## RuZn4 (I4/m), (110) surface, 17.7 Å film
HSE06 results
calculated band gap: 0.00 eV

## cubic Sc2Ni2O7 (No. 227), substitutional Co impurity at the Ni site, 1 out of 8
PBEsol results
substitutional energy: -0.47 eV

## tetragonal Pt4NiAg (No. 123)
MACE-MPA-0 (machine-learned potential) results
remark: without LO-TO splitting
highest optical phonon frequency at Γ: 224 cm^-1

## tetragonal In3PAsSb (No. 115), neutral P self-interstitial, 24-site supercell, all Δμ = 0 relative to the elemental phases
PET-OMAD-S (machine-learned potential) results
ΔEf: 1.91 eV

## galena (PbS) (Fm-3m)
HSE06 results
calculated widest band gap in the vicinity of the Fermi level: 0.864 eV
calculated highest occupied to lowest unoccupied eigenvalue gap: 0.864 eV
experiment: band gap = 0.42 eV (NaCl type)

## trigonal Ti2Mo5CrN8 (No. 156)
r²SCAN results
ΔHf: -0.77 eV atom⁻¹

## Ag4Cu, (0001) film, about 11 Å thick ({111} on the underlying cubic axes), with Au for the outermost Ag
PBEsol+D3 results
remark: doubtful
E_vac − EF: 5.08 eV

## hexagonal Ti3Cu2Pb3 (No. 189)
HISS results
atomic volume: 18.7 Å³/atom